Computed values

Formula  Space group  Case  Method  Mean lattice thermal conductivity κL at 300 K (BTE, machine learning potential) [W/m·K]  Highest principal lattice thermal conductivity at 300 K from the Peierls–Boltzmann equation with a machine-learned force field [W/m·K]  Boltzmann-transport lattice thermal conductivity κl along the poorest-conducting direction at 300 K from a machine-learned force field [W/m·K]  Lattice thermal conductivity anisotropy ratio κ_max/κ_min at 300 K (BTE, machine-learned potential)  Tr(κL)/3 of the isotope-pure crystal at 300 K from the phonon Boltzmann equation with an ML interatomic potential [W/m·K]  Mean relative phonon linewidth at 300 K (BTE, machine-learning potential) [%]  experiment
NaTi2Pd3Bi3  Cc  temperature: 300  Boltzmann equation in PET-MAD, on a structure that the potential relaxed and DFT didn't  2.87  3.16  2.70  1.17  2.88  1.40  -
Co2OsGe4  I41/a  temperature: 300  Boltzmann equation in PET-MAD, on a structure that the potential relaxed and DFT didn't  2.33  2.41  2.17  1.11  2.36  2.50  -
AgCuIn2Te4  I-4  temperature: 300  Boltzmann equation in PET-MAD, on a structure that the potential relaxed and DFT didn't  3.51  3.56  3.42  1.04  3.53  2.16  -
NaSrVSiO6  F-43m  temperature: 300, grain: 20  Boltzmann equation in PET-MAD, on a structure that the potential relaxed and DFT didn't  6.18  6.18  6.18  1.00  6.27  3.61  -
Ca2Pt3O8  R-3m  temperature: 300  Boltzmann equation in PET-MAD, on a structure that the potential relaxed and DFT didn't  21.83  26.01  13.48  1.93  22.05  0.77  -
Lu5Y5Pt8Cu2Sn2Sb8  I-4  temperature: 300  Boltzmann equation in PET-MAD, on a structure that the potential relaxed and DFT didn't  2.43  2.65  2.32  1.14  2.43  1.00  -
BaFeN3  Cmcm  temperature: 300  Boltzmann equation in PET-OMat, on a structure that the potential relaxed and DFT didn't  4.34  6.15  2.57  2.39  4.36  2.10  -
YVO4  I4_1/amd  temperature: 300  Boltzmann equation in PET-MAD, on a structure that the potential relaxed and DFT didn't  9.20  12.95  7.32  1.77  9.22  1.81  thermal conductivity = 9.6 W/(m K) (zircon, single crystal, along a, 300 K, undoped)